{"formula": "amorphous SiO2 surface with 4.1 OH groups per nm²", "case": "band of the Si-O stretch of O bonded to Hf and Si (mixed with the Si-O stretch of OH bonded to Si; the higher in wavenumber of 2 such; one mode per cell) at the reacting site after the step O-H* + O-Hf(C5H5)(NMe2)2* → (O)2Hf(C5H5)(NMe2)* + HNMe2 (earlier: HfCp(NMe2)3 binds at O-H and loses NMe2 as HNMe2), 1.5 nm² cell", "xc": "rev-vdW-DF2", "remark": "such values missed their lab check in r2SCAN+rVV10; one small patch, and a learned potential made the glass; the product may have lower forms", "harmonic vibrational wavenumber ν̃ [cm⁻¹]": 987}
{"formula": "amorphous InGaZnO4 with 6.9 OH per nm²", "case": "band of the bend of OH bonded to Ga (one mode per cell) at the reacting site after the step O-Si(SiCl3)Cl2* + H2O → O-Si(SiCl3)Cl(OH)* + HCl (earlier: Si2Cl6 binds at O-H and loses Cl as HCl; SiCl3 = trichlorosilyl), 1.2 nm² cell", "xc": "rev-vdW-DF2", "remark": "such values missed their lab check in r2SCAN+rVV10; one small patch, and a learned potential made the glass; the product may have lower forms", "harmonic vibrational wavenumber ν̃ [cm⁻¹]": 847}
{"formula": "wurtzite gallium nitride", "sg": "P63mc, hexagonal", "case": "As dopant on a N site complexed with a B dopant on a Ga site, charge 0, Cs symmetry, local vibrational mode: the 5th highest of 5, mostly of atoms other than the defect's B, in a phonon gap", "xc": "DFT (r2SCAN)", "remark": "its lab check passed, but had no case like this", "ω_harm [cm⁻¹]": 354}
{"formula": "bare molybdenum (110) substrate", "case": "band of the torsion of CH3 bonded to C (3 modes per cell) at the reacting site after the step SiH3(NiPr2) → SiH3* + NiPr2*, 1.1 nm² cell", "xc": "DFT-PBEsol", "remark": "such values missed their lab check in r2SCAN+rVV10; the product may have lower forms", "intensity-weighted ⟨ν̃_harm⟩ [cm⁻¹]": 309}
{"formula": "fully passivated Si(100)-2×1 with one NH2 on each dimer atom along one side of the row and one H on each along the other", "case": "band of the wag of NH2 bonded to Si (the higher in wavenumber of 2 such; one mode per cell) at the reacting site after the step N-H* + MoO2Cl2 → N-MoO2Cl* + HCl, 1.2 nm² cell", "xc": "r²SCAN+rVV10", "remark": "the product may have lower forms", "harmonic vibrational wavenumber ν̃ [cm⁻¹]": 623, "harmonic frequency with H replaced by D [cm⁻¹]": 496}
{"formula": "bare ruthenium (0001) substrate", "case": "band of the symmetric C-H stretch of CH2 bonded to C and three Ru (one mode per cell) at the reacting site after the step ZnEt2 → ZnEt* + Et*, 1.0 nm² cell", "xc": "r²SCAN+rVV10", "remark": "such values missed their lab check in r2SCAN+rVV10; the product may have lower forms", "harmonic vibrational wavenumber ν̃ [cm⁻¹]": 2373, "harmonic frequency with H replaced by D [cm⁻¹]": 1723}
{"formula": "bare rhodium (111) substrate", "case": "band of the in-plane vibration of H bonded to three Rh (8 modes per cell) at the reacting site after the step SiH3* → SiH2* + H* (earlier: SiH4 dissociates at its bond to H), 1.0 nm² cell", "xc": "rev-vdW-DF2", "remark": "such values missed their lab check in r2SCAN+rVV10; two H had left the Si atom beforehand, which the equation doesn't show; the product may have lower forms", "intensity-weighted ⟨ν̃_harm⟩ [cm⁻¹]": 765}
{"formula": "ferroelectric orthorhombic hafnium oxide", "case": "C dopant on an O site, charge +3, at a 4-fold site of O, C1 symmetry, local vibrational mode: the highest of 2", "xc": "HSE06 at r²SCAN's lattice", "remark": "its lab check passed, but had no case like this", "ω_harm [cm⁻¹]": 1101}